DFT-HSE06 run on 3C-SiC (F-43m), Mn on Si's site, 3C polytype, charge +1, spin 1, about Td symmetry, nucleus: Mn with 4 C at 1.92 Å, part of the defect and with the most spin (remark: not checked against measurements; may be spin-contaminated) finished: quadrupole coupling eQVzz/h of ⁵⁵Mn = 0.00 MHz
DD-PBE0 on HSE06 geometries run on rutile SnO2, Mn on the Sn site (Mn(Sn)), charge -1, spin 2, about C2h symmetry, nucleus: Mn with 6 O at 1.95 to 2.12 Å, part of the defect and with the most spin (remark: not checked against measurements) finished: quadrupole coupling eQVzz/h of ⁵⁵Mn = 66.8 MHz
DFT-HSE06 run on zinc-blende SiGe, Mn on the Si site (Mn(Si)), an ordered alloy, charge 0, spin 3/2, about C3v symmetry, nucleus: Mn with 4 Ge at 2.45 to 2.51 Å, part of the defect and with the most spin (remark: not checked against measurements; may be spin-contaminated; sensitive to the k-mesh; rough, as it's sensitive to the k-mesh) finished: quadrupole coupling eQVzz/h of ⁵⁵Mn = -59.8 MHz, field-gradient asymmetry η = 0.00
DFT-HSE06 run on alpha-GaN, Mn–H complex (Mn(Ga)–H(i)), charge +1, spin 2, about Cs symmetry, nucleus: Mn with 4 N at 1.89 to 2.43 Å, 1 H at 1.94 Å and 2 Ga at 2.72 Å, part of the defect and with the most spin (remark: not checked against measurements) finished: quadrupole coupling eQVzz/h of ⁵⁵Mn = -77.8 MHz, field-gradient asymmetry η = 0.53
DD-PBE0 on HSE06 geometries run on HfSiO4 (I4_1/amd), Mn on the Hf site (Mn(Hf)), charge -2, spin 5/2, about D2d symmetry, nucleus: Mn with 8 O at 2.17 to 2.42 Å, part of the defect and with the most spin (remark: not checked against measurements) finished: quadrupole coupling eQVzz/h of ⁵⁵Mn = 32.3 MHz
DFT-HSE06 run on antiferrodistortive SrTiO3, Mn on the Ti site (Mn(Ti)), charge -1, spin 2, about C1 symmetry, nucleus: Mn with 6 O at 1.92 to 2.10 Å, part of the defect and with the most spin (remark: not checked against measurements; some of the distortion may be the host's own) finished: quadrupole coupling eQVzz/h of ⁵⁵Mn = -60.7 MHz, field-gradient asymmetry η = 0.36
PBEsol on HSE06 geometries run on hexagonal La2O3 (P-3m1), Mn on the La site (Mn(La)), charge +2, spin 1, about C3v symmetry, nucleus: Mn with 4 O at 1.68 to 1.73 Å, part of the defect and with the most spin (remark: not checked against measurements) finished: quadrupole coupling eQVzz/h of ⁵⁵Mn = 8.99 MHz